Compound  Space group  System  Functional  Remark  Substitution energy [eV]
SrInB₂O₆  No. 148  Sn incorporated on the In sublattice (Sn_In), 1 in every 4 substituted  PBEsol  -  -2.14
silver orthothiophosphate  No. 31  Mg incorporated on the P sublattice (Mg_P), 1 in every 4 substituted  PBEsol  -  0.74
LiNbTe₂  No. 194  Ti incorporated on the Nb sublattice (Ti_Nb), 1 in every 8 substituted  SevenNet-l3i5 (machine-learned potential)  -  -0.74
YNiSn  No. 157  In incorporated on the Sn sublattice (In_Sn), 1 in every 9 substituted  r2SCAN  -  0.39
B2 NiAl  Pm-3m  Ti substituting for Ni, 1 in 16  optB88-vdW  doubtful: it includes the strain energy of another functional's geometry  1.76
Pt2Ge  P31m  Rh substituting for Ge (site 1 of 2), 1 in 9  LDA  doubtful: it includes the strain energy of another functional's geometry  2.59
Ca₂TiRh₄As₃  No. 115  Pb incorporated on the As sublattice (Pb_As) (4-fold site), 1 in every 9 substituted  PET-OMat-S (machine-learned potential)  -  1.71
Ru₂PtGa₄  No. 139  Ir incorporated on the Pt sublattice (Ir_Pt), 1 in every 4 substituted  r²SCAN+rVV10  -  -0.01
BeZnTe₂  No. 8  Al incorporated on the Zn sublattice (Al_Zn) (site 2 of 2), 1 in every 8 substituted  r²SCAN+rVV10  -  1.69
stishovite (silicon(IV) oxide)  -  C incorporated on the Si sublattice (C_Si), 1 in every 16 substituted  r²SCAN+rVV10  -  9.24
Ba₂CuO₃  No. 71  Mo incorporated on the Cu sublattice (Mo_Cu), 1 in every 5 substituted  r2SCAN  -  -1.86
CsScS₂  No. 160  P incorporated on the S sublattice (P_S) (site 2 of 2), 1 in every 14 substituted  MACE-MPA-0 (machine-learned potential)  -  2.39
Sr5Zn6  C2/m  Mg substituting for Zn (site 3 of 3), 1 in 18  PBEsol  -  0.52
LaYAl₂  No. 225  Ni incorporated on the Al sublattice (Ni_Al), 1 in every 16 substituted  LDA  doubtful: it includes the strain energy of another functional's geometry  1.11
PuP  Fm-3m  S substituting for P, 1 in 16  LDA  -  -1.72
Cd₄HgSTe₄  No. 160  P incorporated on the S sublattice (P_S), 1 in every 4 substituted  SevenNet-l3i5 (machine-learned potential)  -  1.19
Ti₃CuAl₂  No. 10  Ni incorporated on the Cu sublattice (Ni_Cu), 1 in every 4 substituted  HSE06  -  -0.31
KNaTl₂O₂  No. 8  Zn incorporated on the Tl sublattice (Zn_Tl) (site 1 of 2), 1 in every 12 substituted  PET-OMat-S (machine-learned potential)  -  -0.02
CaHf₃N₄  No. 194  Na incorporated on the Ca sublattice (Na_Ca), 1 in every 6 substituted  HSE06  -  1.00
Ga₃Al₂BAs₆  No. 1  Si incorporated on the Al sublattice (Si_Al) (site 1 of 2), 1 in every 4 substituted  HSE06  -  2.04
Hf₃NbS₈  No. 164  P incorporated on the S sublattice (P_S) (site 3 of 4), 1 in every 24 substituted  PET-OMat-S (machine-learned potential)  doubtful: it includes the strain energy of another functional's geometry  2.64
La₄Ge₂As  No. 122  Sb incorporated on the As sublattice (Sb_As), 1 in every 4 substituted  PBEsol  -  0.54
TaNi₂Al₅  No. 139  Zr incorporated on the Ta sublattice (Zr_Ta), 1 in every 5 substituted  r2SCAN  -  -1.04
Pd₃Au₃Ga₂  No. 189  Li incorporated on the Pd sublattice (Li_Pd), 1 in every 9 substituted  r2SCAN  -  -0.21
Zr2AgIn  P4/mmm  Pd substituting for Ag, 1 in 8  HSE06  doubtful: it includes the strain energy of another functional's geometry  -1.34
BaLaMn₂S₅  No. 123  P incorporated on the S sublattice (P_S) (site 2 of 2), 1 in every 20 substituted  HSE06  not the ground state; doubtful: it includes the strain energy of another functional's geometry  2.24
fergusonite lutetium orthoniobate  No. 15  Pb incorporated on the Lu sublattice (Pb_Lu), 1 in every 4 substituted  r2SCAN  -  8.28
Zn₃Al  No. 139  In incorporated on the Al sublattice (In_Al), 1 in every 8 substituted  r2SCAN  -  0.38
Cd3Hg3S4Se2  P3m1  I substituting for Se (next to 4 Cd), 1 in 6  PET-OMat-S (machine-learned potential)  -  0.22
TaWMo₄Al₂  No. 166  Zr incorporated on the Ta sublattice (Zr_Ta), 1 in every 4 substituted  r²SCAN+SOC  -  0.63
ScCuGa₂  No. 123  Nb incorporated on the Sc sublattice (Nb_Sc), 1 in every 8 substituted  r2SCAN  -  0.38
rhombohedral molybdenum diboride  -  Zr incorporated on the Mo sublattice (Zr_Mo), 1 in every 8 substituted  AM05  doubtful: it includes the strain energy of another functional's geometry  -0.42